the gas-phase reaction Rh(NH$_{2}$)Cl$_{2}$ + NH$_{3}$ → Rh(NH$_{2}$)$_{2}$Cl + HCl was studied in collision-limit rate theory on CCSD(T)//ωB97X-D3(BJ) (remark: the same calculation in ωB97M-V missed its lab check on rates; no saddle was found, and the real rate may be far lower; a large T1 diagnostic; needs a change of spin, so may be far slower; the pair may be trapped as a complex; a second search found a slower path, over a saddle), where its upper limit of log10 of the reaction rate constant in cm³ per molecule per second (S = 0 pathway, 100 °C, P → ∞) equals -10.9, its upper limit of log10 of the reaction rate constant in cm³ per molecule per second (S = 0 pathway, 200 °C, P → ∞) equals -10.7, its upper limit of log10 of the reaction rate constant in cm³ per molecule per second (S = 0 pathway, 300 °C, P → ∞) equals -10.6 and its upper limit of log10 of the reaction rate constant in cm³ per molecule per second (S = 0 pathway, 400 °C, P → ∞) equals -10.5.
the abstraction reaction Ta(CH$_{3}$)$_{3}$Cl$_{2}$ + SiCl$_{3}$ → Ta(CH$_{3}$)$_{3}$Cl + SiCl$_{4}$ in the gas phase was studied in collision-limit rate theory on PW6B95-D3(BJ)//ωB97X-D3(BJ) (remark: not checked against measurements; no saddle was found, and the real rate may be far lower; a second search found a slower path, over a saddle; strong spin-orbit coupling is left out), where its upper bound on log10(k$_{∞}$/cm³ molecule⁻¹ s⁻¹) at 100 °C equals -9.6, its upper bound on log10(k$_{∞}$/cm³ molecule⁻¹ s⁻¹) at 200 °C equals -9.6, its upper bound on log10(k$_{∞}$/cm³ molecule⁻¹ s⁻¹) at 300 °C equals -9.5 and its upper bound on log10(k$_{∞}$/cm³ molecule⁻¹ s⁻¹) at 400 °C equals -9.5.
Within collision-limit rate theory on PW6B95-D3(BJ)//ωB97X-D3(BJ), the gas-phase ligand exchange Al(C2H5)Cl2 + Zn(C2H5)2 → Al(C2H5)2Cl + Zn(C2H5)Cl (remark: not checked against measurements; no saddle was found, and the real rate may be far lower) is found to have an upper bound on log10(k$_{∞}$/cm³ molecule⁻¹ s⁻¹) at 100 °C of -9.7, an upper bound on log10(k$_{∞}$/cm³ molecule⁻¹ s⁻¹) at 200 °C of -9.7, an upper bound on log10(k$_{∞}$/cm³ molecule⁻¹ s⁻¹) at 300 °C of -9.7 and an upper bound on log10(k$_{∞}$/cm³ molecule⁻¹ s⁻¹) at 400 °C of -9.8.
the gas-phase reaction Al(CH3CH(CH3)O)(CH3)2 + Si(NH2)(OSiH3)3 → Al(NHSi(OSiH3)3)(CH3)2 + CH3CH(CH3)OH (second reactant: a molecular model of an amino group on oxide; surface modeled: silicon oxynitride) was studied in collision-limit rate theory on PW6B95-D3(BJ)//ωB97X-D3(BJ) (remark: not checked against measurements; no saddle was found, and the real rate may be far lower; the pair has a much lower bound form, so the molecule may stay on the site instead; the new group bends back onto the metal, which a surface may not allow; the path was sought to a higher form of the product, so it may be slower), where its upper bound on log10(k$_{∞}$/cm³ molecule⁻¹ s⁻¹) at 100 °C equals -12.9, its upper bound on log10(k$_{∞}$/cm³ molecule⁻¹ s⁻¹) at 200 °C equals -12.4, its upper bound on log10(k$_{∞}$/cm³ molecule⁻¹ s⁻¹) at 300 °C equals -12.1 and its upper bound on log10(k$_{∞}$/cm³ molecule⁻¹ s⁻¹) at 400 °C equals -11.9.
the gas-phase reaction Al(NH$_{2}$)$_{2}$Cl + NH$_{3}$ → Al(NH$_{2}$)$_{3}$ + HCl was studied in collision-limit rate theory on r²SCAN-D4//ωB97X-D3(BJ) (remark: the same calculation in ωB97M-V missed its lab check on rates; no saddle was found, and the real rate may be far lower), where its upper bound on log10(k$_{∞}$/cm³ molecule⁻¹ s⁻¹) at 100 °C equals -21.1, its upper bound on log10(k$_{∞}$/cm³ molecule⁻¹ s⁻¹) at 200 °C equals -18.6, its upper bound on log10(k$_{∞}$/cm³ molecule⁻¹ s⁻¹) at 300 °C equals -16.9 and its upper bound on log10(k$_{∞}$/cm³ molecule⁻¹ s⁻¹) at 400 °C equals -15.7.
the gas-phase reaction Ga(NH$_{2}$)F$_{2}$ + NH$_{3}$ → Ga(NH$_{2}$)$_{2}$F + HF was studied in collision-limit rate theory on PBE0-D3(BJ)//ωB97X-D3(BJ) (remark: the same calculation in ωB97M-V missed its lab check on rates; no saddle was found, and the real rate may be far lower; the pair may be trapped as a complex), where its upper bound on log10(k$_{∞}$/cm³ molecule⁻¹ s⁻¹) at 100 °C equals -14.6, its upper bound on log10(k$_{∞}$/cm³ molecule⁻¹ s⁻¹) at 200 °C equals -13.3, its upper bound on log10(k$_{∞}$/cm³ molecule⁻¹ s⁻¹) at 300 °C equals -12.4 and its upper bound on log10(k$_{∞}$/cm³ molecule⁻¹ s⁻¹) at 400 °C equals -11.8.
the protolysis NiCl$_{2}$ + (CH$_{3}$)$_{3}$CNH$_{2}$ → Ni((CH$_{3}$)$_{3}$CNH)Cl + HCl (gas phase) was studied in collision-limit rate theory on PW6B95-D3(BJ)//ωB97X-D3(BJ) (remark: the same calculation in ωB97M-V missed its lab check on rates; no saddle was found, and the real rate may be far lower; the pair may be trapped as a complex), where its upper bound on log10(k$_{∞}$/cm³ molecule⁻¹ s⁻¹) at 100 °C equals -17.7, its upper bound on log10(k$_{∞}$/cm³ molecule⁻¹ s⁻¹) at 200 °C equals -16.0, its upper bound on log10(k$_{∞}$/cm³ molecule⁻¹ s⁻¹) at 300 °C equals -14.8 and its upper bound on log10(k$_{∞}$/cm³ molecule⁻¹ s⁻¹) at 400 °C equals -14.0.
the gas-phase reaction AlHF$_{2}$ + H$_{2}$ → AlH$_{2}$F + HF was studied in collision-limit rate theory on PBE0-D3(BJ)//ωB97X-D3(BJ) (remark: the same calculation in ωB97M-V missed its lab check on rates; no saddle was found, and the real rate may be far lower), where its upper bound on log10(k$_{∞}$/cm³ molecule⁻¹ s⁻¹) at 100 °C equals -31.5, its upper bound on log10(k$_{∞}$/cm³ molecule⁻¹ s⁻¹) at 200 °C equals -26.5, its upper bound on log10(k$_{∞}$/cm³ molecule⁻¹ s⁻¹) at 300 °C equals -23.3 and its upper bound on log10(k$_{∞}$/cm³ molecule⁻¹ s⁻¹) at 400 °C equals -21.1.
Within collision-limit rate theory on PW6B95-D3(BJ)//ωB97X-D3(BJ), the gas-phase ligand-exchange reaction InHCl$_{2}$ + BH$_{3}$ → InH$_{2}$Cl + BH$_{2}$Cl (remark: not checked against measurements; no saddle was found, and the real rate may be far lower) is found to have an upper bound on log10(k$_{∞}$/cm³ molecule⁻¹ s⁻¹) at 100 °C of -9.9, an upper bound on log10(k$_{∞}$/cm³ molecule⁻¹ s⁻¹) at 200 °C of -9.7, an upper bound on log10(k$_{∞}$/cm³ molecule⁻¹ s⁻¹) at 300 °C of -9.6 and an upper bound on log10(k$_{∞}$/cm³ molecule⁻¹ s⁻¹) at 400 °C of -9.5.